Calculated properties

MgSnAs2 (11-20) in R3m, #160, 8.6 Å thick by MACE-MPA-0 (machine-learned potential) → surface formation energy 0.43 J m⁻²
Zn5S3Se2 (11-20) in R3m, #160, 7.9 Å thick by Stillinger-Weber (force field) → surface formation energy 1.07 J m⁻²
Ni2SbAs (11-20) in P-6m2, #187, 11.3 Å thick by r2SCAN (remark: doubtful: it includes the strain energy of another functional's geometry) → surface formation energy 1.00 J m⁻²
CdZnSeTe (11-20) in P3m1, #156, 6.4 Å thick by SevenNet-l3i5 (machine-learned potential) → surface formation energy 0.14 J m⁻²
Li2O in Fm-3m, (110) surface, 14.7 Å film by PBE+D3(BJ) → surface formation energy 1.64 J m⁻²
A-type Y2O3 in P-3m1, (11-20) surface, 7.3 Å film by LDA (remark: doubtful: it includes the strain energy of another functional's geometry) → surface formation energy 1.73 J m⁻²; vs observed: Y2O3 (cubic, Ia-3): mean surface energy = 1.66 J/m² (surface enthalpy)
calcium magnesium silicide (010) in Pnma, #62, 4.4 Å thick by PBEsol → surface formation energy 0.97 J m⁻²
tantalum monophosphide (110) in I4_1md, #109, 5.9 Å thick by PBEsol (remark: doubtful: it includes the strain energy of another functional's geometry) → surface formation energy 2.61 J m⁻²
PtNi3Al4 (100) in Cmmm, #65, 8.7 Å thick by PBEsol → surface formation energy 2.36 J m⁻²
rock-salt titanium mononitride (110), 8.9 Å thick by LDA → surface formation energy 3.19 J m⁻²
MgZnO2 in R3m, (11-20) surface, 8.1 Å film by BLYP (remark: doubtful: it includes the strain energy of another functional's geometry) → surface formation energy 1.06 J m⁻²
ScInN2 (010) in Pmmn, #59, 9.2 Å thick by WC (remark: doubtful: it includes the strain energy of another functional's geometry) → surface formation energy 1.06 J m⁻²
tetragonal hafnium dioxide (100), 5.4 Å thick by r2SCAN → surface formation energy 2.01 J m⁻²
antifluorite dimagnesium germanide (111) in Fm-3m, #225, 14.7 Å thick by PW91 (remark: doubtful: it includes the strain energy of another functional's geometry) → surface formation energy 0.57 J m⁻²
TlIn (110) in Imma, #74, 8.4 Å thick by MACE-MPA-0 (machine-learned potential) → surface formation energy 0.25 J m⁻²
CoZnTe2 in P-3m1, (10-10) surface, 7.3 Å film by PBEsol → surface formation energy 0.37 J m⁻²
RuIr (11-20) in P-6m2, #187, 9.5 Å thick by PET-OMat-S (machine-learned potential) → surface formation energy 3.11 J m⁻²
quaternary Heusler VFeCoAl (110) in F-43m, #216, 4.0 Å thick by PBEsol → surface formation energy 2.54 J m⁻²
ZrTiSi2 in P21/m, (010) surface, 3.7 Å film by PBEsol (remark: doubtful: it includes the strain energy of another functional's geometry) → surface formation energy 2.09 J m⁻²
GaAlNP in P3m1, (11-20) surface, 8.7 Å film by PBEsol → surface formation energy 0.47 J m⁻²
AgLiCl2 (10-10) in R-3m, #166, 6.4 Å thick by LDA (remark: doubtful: it includes the strain energy of another functional's geometry) → surface formation energy 0.34 J m⁻²
lithium gallium sulfide (010) in Pna2_1, #33, 7.9 Å thick by PBEsol → surface formation energy 0.53 J m⁻²
YInN2 in P4/mmm, (110) surface, 4.8 Å film by PBE → surface formation energy 0.77 J m⁻²
bcc Fe in Im-3m, (001) surface, 21.3 Å film by EAM (force field) → surface formation energy 2.46 J m⁻²; vs observed: Fe (Im-3m): mean surface energy = 1.95 J/m² (in ultra high vacuum or helium)